At the r2SCAN+rVV10 level, AlB2-type TiB2 (P6/mmm) (-2.25% uniaxial strain along [11-20], other dimensions held) shows a N(E) within ~0.2 eV of E<sub>F</sub> of 0.127 states/eV per atom, a strain energy E<sub>s</sub> of 9.786 meV per atom and a uniaxial stress σ (positive in tension) of -16.40 GPa.
According to DFT (PBEsol), VW<sub>7</sub> (P4/mmm) has a cell volume per atom of 15.3 Å³/atom.
At the TPSS level, B2 LiPd (+1% biaxial strain in the (111) plane) shows a N(E) within ~0.2 eV of E<sub>F</sub> of 0.353 states/eV per atom, a mean Fermi velocity ⟨v<sub>F</sub>⟩ of 7.503 10⁵ m/s, a strain energy E<sub>s</sub> of 0.742 meV per atom and a mean biaxial stress (tension positive) of 1.573 GPa.
At the PET-OMAD-S (machine-learned potential) level, NaAuI2 (P63/mmc) shows an elastic stiffness coefficient c<sub>11</sub> of 6.37 GPa, an elastic stiffness coefficient c<sub>12</sub> of 6.22 GPa, an elastic stiffness coefficient c<sub>13</sub> of 11.06 GPa, an elastic stiffness coefficient c<sub>33</sub> of 41.43 GPa and an elastic stiffness coefficient c<sub>44</sub> of -0.08 GPa.
According to DFT (PBEsol), Nb<sub>2</sub>VMo (P4/mmm) has a cell volume per atom of 15.8 Å³/atom.
At the DFT (r2SCAN) level, TiRhPtAl (I-4m2) shows a lowest q = 0 optical phonon frequency ν<sub>opt</sub> (minus sign if imaginary) of 94.03 1/cm.
At the PBEsol+SOC level, VO<sub>3</sub> (P6<sub>3</sub>22) (remark: doubtful: the run may have ended in a false, metastable or unconverged electronic or spin state) shows a N(E) within ~0.2 eV of E<sub>F</sub> of 0.889 states/eV per atom and a largest single-site spin moment (m<sub>max</sub>) of 0.000 Bohr magnetons.
At the DFT (PBEsol) level, SrCu2GeS3Se (P1) shows a v<sub>t</sub> (polycrystal) of 2.037 km/s and a Θ<sub>D</sub> (elastic) of 245.6 K.
At the r2SCAN+rVV10 level, CdZn3Se3Te (Cm) (remark: doubtful: it includes the strain energy of another functional's geometry) shows a ΔE<sub>f</sub> of -0.67 eV atom⁻¹.
At the HSE06+D3(BJ) level, ordered PtTe<sub>0.5</sub>S<sub>1.5</sub> (P-3m1) (remark: doubtful: it relaxed to a cell whose proportions differ from the given one's by over 8%) shows a cell volume per atom of 19.0 Å³/atom.
According to hybrid DFT (HSE06), CuAg<sub>2</sub>C<sub>3</sub>N<sub>3</sub>S<sub>3</sub> (Cm) (+3.6% biaxial strain in the (001) plane) has a calculated min. direct gap of 3.429 eV, a strain energy E<sub>s</sub> of 6.762 meV per atom and a mean biaxial stress (tension positive) of 1.297 GPa.
At the DFT (PBEsol) level, ScAu (P4/nmm) shows a N(E) within ~0.4 eV of E<sub>F</sub> of 0.945 states/eV per atom and a highest Γ-point phonon frequency of the simulation cell of 219.1 1/cm.
At the DFT (r2SCAN) level, ScZr3N (Pm-3m) shows a VRH Poisson's ratio of 0.284, a longitudinal acoustic velocity (polycrystalline average) of 6.081 km/s, a v<sub>t</sub> (polycrystal) of 3.341 km/s and a Θ<sub>D</sub> (elastic) of 415.0 K.
According to DFT (r2SCAN), KRbAuBr<sub>3</sub>F (Pm) has a N(E) within ~0.2 eV of E<sub>F</sub> of 0.433 states/eV per atom.
According to LAK, MoAgNi<sub>2</sub> (I4/mmm) has a cell volume per atom of 14.0 Å³/atom.
At the hybrid DFT (HSE06) level, Cu5Al (F-43m) shows a compression modulus of 116 GPa.